Computed values

RhPdCuAl (F-43m, No. 216), at 3 GPa by PBEsol => DOS near EF (about ±0.2 eV) 0.277 states/eV per atom, ⟨vF⟩ 6.262 10⁵ m/s
TaV₃Zn₂C₂ (P3m1, No. 156) by WC => DOS near EF (about ±0.2 eV) 0.515 states/eV per atom
TaNb₂SiC₄ (P3m1, No. 156), at 4.5 GPa by v2-sregTM => DOS near EF (about ±0.2 eV) 0.421 states/eV per atom
MgAgInAl (Cm, No. 8), on the lattice of MgAgInGa by LDA => DOS near EF (about ±0.2 eV) 0.257 states/eV per atom, ⟨vF⟩ 10.50 10⁵ m/s
ZrSn2Se6 (C2/m) by rVV10 => DOS near EF (about ±0.2 eV) 0.212 states/eV per atom
MoRu₂ (I4/mmm, No. 139) by TASK => DOS near EF (about ±0.2 eV) 1.179 states/eV per atom, ⟨vF⟩ 4.626 10⁵ m/s
ordered HfIn₀.₅Al₀.₅ (I-4m2, No. 119) by HSE06 => DOS near EF (about ±0.2 eV) 0.288 states/eV per atom, ⟨vF⟩ 4.411 10⁵ m/s
NiTe (R-3m, No. 166), -2% uniaxial strain along [1-100] by LDA => DOS near EF (about ±0.2 eV) 0.663 states/eV per atom, ⟨vF⟩ 5.121 10⁵ m/s
Hf4RhIn (P4/mmm), -1.2% biaxial strain in the (001) plane by HSE06 => DOS near EF (about ±0.2 eV) 0.468 states/eV per atom, E_strained − E_unstrained 1.062 meV/atom, average in-plane stress (tensile positive) -0.656 GPa
Zr2MoAu (Fm-3m) by HSE06 => DOS near EF (about ±0.2 eV) 0.727 states/eV per atom, ⟨vF⟩ 4.122 10⁵ m/s
Al₂In (C2/m, No. 12) by PBEsol+D3(BJ) => DOS near EF (about ±0.2 eV) 0.437 states/eV per atom
BaZrPt (P4/nmm, No. 129) by r2SCAN => DOS near EF (about ±0.2 eV) 0.957 states/eV per atom, orientationally averaged unscreened plasma frequency 3.675 eV, basal-plane Drude plasma energy ħω_p 4.028 eV, c-axis Drude plasma frequency 2.839 eV, bulk resistivity × MFP, directional mean 15.34 10⁻¹⁶ Ω m², in-plane ρ0 × λ (⊥ c) 12.87 10⁻¹⁶ Ω m²
CSi₂Ge₂ (Cm, No. 8) by HSE12s => DOS near EF (about ±0.2 eV) 0.026 states/eV per atom
HfFe₄Pd (F-43m, No. 216) by WC => DOS near EF (about ±0.2 eV) 0.973 states/eV per atom, DOS spin polarization near EF -27.76 %, maximum local spin moment 2.070 Bohr magnetons
SiAs (I4mm, No. 107), on the lattice of GeAs by GAM => DOS near EF (about ±0.2 eV) 0.278 states/eV per atom, ⟨vF⟩ 11.92 10⁵ m/s, orientationally averaged unscreened plasma frequency 6.877 eV, basal-plane Drude plasma energy ħω_p 8.277 eV, c-axis Drude plasma frequency 2.206 eV, bulk resistivity × MFP, directional mean 12.93 10⁻¹⁶ Ω m²
YRuGa (P-62m, No. 189) by HISS => DOS near EF (about ±0.2 eV) 0.439 states/eV per atom